DFT results

compound & symmetry & method & phonon-limited electrical resistivity at 300 K [μΩ·cm] & phonon-limited electron mean free path at 300 K [nm] \\
\hline
Co$_{3}$ZnN & No. 221 & phonons alone in PBEsol, with the spins held in order, at 300 K & 38.04 & 2.8 \\
L12 MnPt3 & Pm-3m & phonons alone in PBEsol, with the spins held in order, at 300 K & 7.65 & 14.0 \\